orthorhombic lanthanum vanadium trioxide (Imma, no. 74) was studied in DFT (PBE), where its density of states within about 0.2 eV of the Fermi energy equals 0.550 states/eV per atom, its degree of spin polarisation around EF equals 98.85 % and its maximum atom-resolved spin moment equals 1.736 μ_B. Experimentally, LaVO3 (phase not stated) has an ordered moment of 1.31 μB (for V, 4.2 K).
cubic CuCs2F6 (Fm-3m, no. 225) (-4.5% biaxial strain in (001), no Poisson relaxation) was studied in PW91, where its density of states within about 0.2 eV of the Fermi energy equals 0.565 states/eV per atom, its degree of spin polarisation around EF equals 99.80 %, its maximum atom-resolved spin moment equals 0.447 μ_B, its strain energy equals 10.84 meV atom⁻¹ and its mean in-plane stress σ∥ (positive = tensile) equals -2.287 GPa.